Q: What does r2SCAN give for Pa<sub>3</sub>BiCs<sub>4</sub>O<sub>12</sub> (space group Im-3m)?
A: The nearest-neighbour bond length d(Bi–O) is 2.18 Å, the nearest-neighbour bond length d(Pa–O) is 2.20 Å and the nearest-neighbour bond length d(Cs–O) is 3.11 Å.

Q: What does r2SCAN give for PtNbGe (space group Pnma)?
A: The nearest-neighbour bond length d(Pt–Ge) is 2.44 Å and the nearest-neighbour bond length d(Nb–Ge) is 2.70 Å.

Task: estimate the r2SCAN+rVV10 result for ZnLaTlSe<sub>3</sub> (space group Cmcm).
Answer: nearest-neighbour bond length d(Zn–Se) 2.43 Å, nearest-neighbour bond length d(La–Se) 2.99 Å and nearest-neighbour bond length d(Tl–Se) 3.35 Å

Q: What does r2SCAN+rVV10 give for C12H16Cl3N8Rh (space group P-1)?
A: The nearest-neighbour bond length d(N–H) is 1.02 Å, the nearest-neighbour bond length d(C–H) is 1.07 Å, the nearest-neighbour bond length d(C–N) is 1.34 Å, the nearest-neighbour bond length d(Rh–N) is 2.04 Å, the nearest-neighbour bond length d(H–Cl) is 2.11 Å and the nearest-neighbour bond length d(Rh–Cl) is 2.34 Å.

Task: estimate the r2SCAN+rVV10 result for Pu<sub>2</sub>ScCs<sub>3</sub>Te<sub>6</sub> (space group C2/m).
Answer: nearest-neighbour bond length d(Sc–Te) 2.98 Å, nearest-neighbour bond length d(Pu–Te) 3.15 Å and nearest-neighbour bond length d(Cs–Te) 3.75 Å

Q: What does r2SCAN+U give for OsMnBiO<sub>6</sub> (space group P4<sub>2</sub>nm)?
A: The nearest-neighbour bond length d(Os–O) is 1.89 Å, the nearest-neighbour bond length d(Mn–O) is 2.10 Å and the nearest-neighbour bond length d(Bi–O) is 2.20 Å.

Q: What does r2SCAN give for Ni<sub>12</sub>Ce<sub>2</sub>P<sub>7</sub> (space group P-6)?
A: The nearest-neighbour bond length d(Ni–P) is 2.13 Å and the nearest-neighbour bond length d(Ce–P) is 2.91 Å.

Q: What does r2SCAN+rVV10 give for C<sub>13</sub>H<sub>8</sub>Br<sub>2</sub>ClN<sub>3</sub>O<sub>2</sub> (space group P-1)?
A: The nearest-neighbour bond length d(H–O) is 1.01 Å, the nearest-neighbour bond length d(H–N) is 1.02 Å, the nearest-neighbour bond length d(C–H) is 1.08 Å, the nearest-neighbour bond length d(C–O) is 1.24 Å, the nearest-neighbour bond length d(C–N) is 1.29 Å and the C–C nearest-neighbor distance is 1.38 Å.

Q: What does r2SCAN give for BaGeWO<sub>6</sub> (space group P-31c)?
A: The nearest-neighbour bond length d(Ge–O) is 1.90 Å, the nearest-neighbour bond length d(W–O) is 1.92 Å and the nearest-neighbour bond length d(Ba–O) is 2.71 Å.

Task: estimate the r2SCAN result for GaAu<sub>2</sub>Mg<sub>8</sub> (space group Immm).
Answer: nearest-neighbour bond length d(Mg–Au) 2.78 Å, nearest-neighbour bond length d(Mg–Ga) 2.87 Å and Mg–Mg nearest-neighbor distance 2.91 Å

Q: What does r2SCAN give for PtMoHf<sub>6</sub> (space group I4/mmm)?
A: The nearest-neighbour bond length d(Hf–Mo) is 2.85 Å, the nearest-neighbour bond length d(Hf–Pt) is 2.85 Å and the Hf–Hf nearest-neighbor distance is 3.06 Å.

Task: estimate the r2SCAN+rVV10 result for Cr<sub>2</sub>S<sub>2</sub>IBr (space group Pmm2).
Answer: nearest-neighbour bond length d(Cr–S) 2.40 Å, nearest-neighbour bond length d(Cr–Br) 2.52 Å and nearest-neighbour bond length d(Cr–I) 2.69 Å

Task: estimate the r2SCAN result for ZrCu3Zn (space group P21/m).
Answer: Cu–Cu nearest-neighbor distance 2.40 Å, nearest-neighbour bond length d(Cu–Zn) 2.45 Å and nearest-neighbour bond length d(Zr–Cu) 2.71 Å

Q: What does r2SCAN give for In<sub>3</sub>Au<sub>2</sub>La<sub>3</sub> (space group P-62m)?
A: The nearest-neighbour bond length d(La–Au) is 3.14 Å and the In–In nearest-neighbor distance is 3.16 Å.

Task: estimate the r2SCAN result for La2AgAlS5 (space group Cmc21).
Answer: nearest-neighbour bond length d(Al–S) 2.25 Å, nearest-neighbour bond length d(Ag–S) 2.51 Å and nearest-neighbour bond length d(La–S) 2.82 Å

Task: estimate the r2SCAN result for Al<sub>15</sub>GaCu<sub>4</sub>La<sub>5</sub> (space group I4mm).
Answer: nearest-neighbour bond length d(Cu–Al) 2.42 Å, nearest-neighbour bond length d(Ga–Al) 2.51 Å and nearest-neighbour bond length d(La–Al) 3.20 Å